Computed values

Task: estimate the HSE06 result for an added Mg atom (bonded to 4 O at 1.93 to 2.02 Å; 4.1 Å into the amorphous InGaZnO4 from the interface) at Mg on Ga's site with added H (charge 0; 3.3 Å into the amorphous InGaZnO4 from the interface) in a stack of amorphous SiO2 on amorphous InGaZnO4 (model 2) (remark: one small model of the interface).
Answer: magnesium partial atomic charge (IAO scheme, ground state) 1.66 e